When Pt3Pd2 (P-3m1) is calculated with EAM (force field), the shear modulus (Hill average) is 62.23 GPa, the Young's modulus (Hill average) is 173.1 GPa, the elastic constant C11 is 380.6 GPa, the elastic constant C12 is 237.6 GPa, the elastic constant C13 is 202.5 GPa and the elastic constant C33 is 335.8 GPa.
When Mg3ZnNi2In3 (P-62m) is calculated with MACE-MPA-0 (machine-learned potential), the shear modulus (Hill average) is 25.48 GPa, the Young's modulus (Hill average) is 67.46 GPa, the elastic constant C11 is 105.6 GPa, the elastic constant C12 is 43.27 GPa, the elastic constant C13 is 52.82 GPa and the elastic constant C33 is 72.01 GPa.
We ran SevenNet-l3i5 (machine-learned potential) on tetragonal Sr$_{3}$Lu$_{2}$Ag$_{2}$O$_{5}$Se$_{2}$ (I4/mmm) and found that its shear modulus (Hill average) is 33.76 GPa, its Young's modulus (Hill average) is 88.36 GPa, its elastic constant C11 is 141.2 GPa, its elastic constant C12 is 84.98 GPa, its elastic constant C13 is 43.83 GPa and its elastic constant C33 is 95.52 GPa.
We ran PET-MAD-S 1.6 (machine-learned potential) on CuGaSn (P4/nmm) and found that its shear modulus (Hill average) is 25.01 GPa, its Young's modulus (Hill average) is 67.35 GPa, its elastic constant C11 is 107.9 GPa, its elastic constant C12 is 61.69 GPa, its elastic constant C13 is 53.16 GPa and its elastic constant C33 is 106.5 GPa.
When cubic ScNiSn (F$\bar{4}$3m) is calculated with PET-OMAD-S (machine-learned potential), the shear modulus (Hill average) is 35.82 GPa, the Young's modulus (Hill average) is 95.83 GPa, the elastic constant C11 is 173.2 GPa, the elastic constant C12 is 60.97 GPa, the elastic constant C44 is 26.30 GPa and the Poisson's ratio (Hill average) is 0.338.
We ran PET-OMat-S (machine-learned potential) on orthorhombic WMo$_{2}$C$_{3}$ (Amm2) and found that its shear modulus (Hill average) is 240.0 GPa, its Young's modulus (Hill average) is 587.7 GPa, its Poisson's ratio (Hill average) is 0.224, its longitudinal speed of sound in a polycrystal is 7.873 km/s, its transverse speed of sound in a polycrystal is 4.694 km/s and its elastic Debye temperature is 707.3 K.
When monoclinic CaGeS$_{2}$ (Pm) is calculated with MACE-MPA-0 (machine-learned potential), the shear modulus (Hill average) is 20.89 GPa, the Young's modulus (Hill average) is 54.29 GPa, the Poisson's ratio (Hill average) is 0.299, the longitudinal speed of sound in a polycrystal is 4.757 km/s, the transverse speed of sound in a polycrystal is 2.546 km/s and the elastic Debye temperature is 298.7 K.
When monoclinic CsHF (C2/m) is calculated with PET-MAD-S 1.6 (machine-learned potential), the shear modulus (Hill average) is 5.62 GPa, the Young's modulus (Hill average) is 14.92 GPa, the Poisson's ratio (Hill average) is 0.328, the longitudinal speed of sound in a polycrystal is 2.438 km/s, the transverse speed of sound in a polycrystal is 1.234 km/s and the elastic Debye temperature is 144.9 K.
When tetragonal CoPt$_{2}$Cu (P4/mmm) is calculated with EAM (force field), the shear modulus (Hill average) is 59.67 GPa, the Young's modulus (Hill average) is 163.8 GPa, the elastic constant C11 is 311.5 GPa, the elastic constant C12 is 147.8 GPa, the elastic constant C13 is 193.2 GPa and the elastic constant C33 is 239.2 GPa.
When hexagonal InGaO3 (P63/mmc) is calculated with PET-OMAD-S (machine-learned potential), the shear modulus (Hill average) is 75.72 GPa, the Young's modulus (Hill average) is 199.1 GPa, the elastic constant C11 is 273.6 GPa, the elastic constant C12 is 147.0 GPa, the elastic constant C13 is 124.6 GPa and the elastic constant C33 is 269.9 GPa.
We ran DFT-PBEsol on Mg2CdO3 (P-3m1) and found that its shear modulus (Hill average) is 83.59 GPa, its Young's modulus (Hill average) is 212.1 GPa, its elastic constant C11 is 267.3 GPa, its elastic constant C12 is 91.26 GPa and its elastic constant C13 is 89.78 GPa.
When Sc3In3HfSe8 (R-3m) is calculated with PET-OMAD-S+D3(BJ) (machine-learned potential), the shear modulus (Hill average) is 29.79 GPa, the Young's modulus (Hill average) is 72.05 GPa, the elastic constant C11 is 84.95 GPa, the elastic constant C12 is 18.38 GPa, the elastic constant C13 is 22.64 GPa and the elastic constant C33 is 74.88 GPa.
We ran DFT-PBEsol on AuCuInGaTe3Se (P1) and found that its shear modulus (Hill average) is 20.51 GPa, its Young's modulus (Hill average) is 54.77 GPa, its highest zone-centre vibration of the computed cell is 217.9 cm⁻¹, its energy of mixing from AuCuInGaTe4 and AuCuInGaSe4 in the I-4 structure is 7.686 meV/atom, its Poisson's ratio (Hill average) is 0.335 and its longitudinal speed of sound in a polycrystal is 3.511 km/s.
We ran PET-OMat-S (machine-learned potential) on rhombohedral Ga$_{7}$P$_{4}$As$_{2}$Sb (R3m) and found that its shear modulus (Hill average) is 39.12 GPa, its Young's modulus (Hill average) is 97.31 GPa, its elastic constant C11 is 119.5 GPa, its elastic constant C12 is 36.03 GPa, its elastic constant C13 is 31.44 GPa and its elastic constant C33 is 132.8 GPa.
We ran MACE-MPA-0 (machine-learned potential) on CaS2 (C2/c) and found that its shear modulus (Hill average) is 21.58 GPa, its Young's modulus (Hill average) is 56.18 GPa, its Poisson's ratio (Hill average) is 0.302, its longitudinal speed of sound in a polycrystal is 5.468 km/s, its transverse speed of sound in a polycrystal is 2.913 km/s and its elastic Debye temperature is 342.3 K.
We ran PET-OMAD-S (machine-learned potential) on tetragonal Sr$_{2}$OTe (P4/nmm) and found that its shear modulus (Hill average) is 17.52 GPa, its Young's modulus (Hill average) is 46.56 GPa, its elastic constant C11 is 68.95 GPa, its elastic constant C12 is 63.20 GPa, its elastic constant C13 is 14.37 GPa and its elastic constant C33 is 89.71 GPa.
When AlB2-type ScZn$_{2}$ is calculated with MACE-MPA-0 (machine-learned potential), the shear modulus (Hill average) is 48.51 GPa, the Young's modulus (Hill average) is 119.1 GPa, the elastic constant C11 is 164.9 GPa, the elastic constant C12 is 43.61 GPa, the elastic constant C13 is 38.78 GPa and the elastic constant C33 is 102.0 GPa.
When RbNaZn2Sb2 (P-3m1) is calculated with PET-OMat-S (machine-learned potential), the shear modulus (Hill average) is 17.86 GPa, the Young's modulus (Hill average) is 42.96 GPa, the elastic constant C11 is 80.84 GPa, the elastic constant C12 is 20.28 GPa, the elastic constant C13 is 5.52 GPa and the elastic constant C33 is 27.25 GPa.
We ran SevenNet-l3i5 (machine-learned potential) on rhombohedral VFe$_{4}$AlSi$_{2}$ (R$\bar{3}$m) and found that its shear modulus (Hill average) is 70.14 GPa, its Young's modulus (Hill average) is 194.4 GPa, its elastic constant C11 is 388.4 GPa, its elastic constant C12 is 225.3 GPa, its elastic constant C13 is 221.4 GPa and its elastic constant C33 is 444.7 GPa.
We ran PET-OMat-S (machine-learned potential) on tetragonal Ni$_{2}$InSn (P4/mmm) and found that its shear modulus (Hill average) is 24.45 GPa, its Young's modulus (Hill average) is 68.42 GPa, its highest zone-centre vibration of the computed cell is 185.9 cm⁻¹, its Poisson's ratio (Hill average) is 0.399, its longitudinal speed of sound in a polycrystal is 3.972 km/s and its transverse speed of sound in a polycrystal is 1.628 km/s.
When orthorhombic CsRbSe$_{2}$ (Pmc2$_{1}$) is calculated with PET-OMAD-S+D3(BJ) (machine-learned potential), the shear modulus (Hill average) is 13.28 GPa, the Young's modulus (Hill average) is 33.03 GPa, the Poisson's ratio (Hill average) is 0.243, the longitudinal speed of sound in a polycrystal is 2.814 km/s, the transverse speed of sound in a polycrystal is 1.640 km/s and the elastic Debye temperature is 171.3 K.
We ran PET-OMAD-S (machine-learned potential) on rhombohedral KRhSe$_{2}$ (R3m) and found that its shear modulus (Hill average) is 27.46 GPa, its Young's modulus (Hill average) is 70.78 GPa, its elastic constant C11 is 108.7 GPa, its elastic constant C12 is 44.61 GPa, its elastic constant C13 is 35.04 GPa and its elastic constant C33 is 70.81 GPa.
When orthorhombic Al$_{2}$SSe$_{2}$ (Imm2) is calculated with PET-OMAD-S+D3(BJ) (machine-learned potential), the shear modulus (Hill average) is 22.69 GPa, the Young's modulus (Hill average) is 56.96 GPa, the Poisson's ratio (Hill average) is 0.255, the longitudinal speed of sound in a polycrystal is 4.359 km/s, the transverse speed of sound in a polycrystal is 2.498 km/s and the elastic Debye temperature is 293.6 K.
When Nb2W2CN3 (Pmm2) is calculated with PET-OMAD-S (machine-learned potential), the shear modulus (Hill average) is 168.2 GPa, the Young's modulus (Hill average) is 430.7 GPa, the Poisson's ratio (Hill average) is 0.280, the longitudinal speed of sound in a polycrystal is 6.767 km/s, the transverse speed of sound in a polycrystal is 3.741 km/s and the elastic Debye temperature is 566.9 K.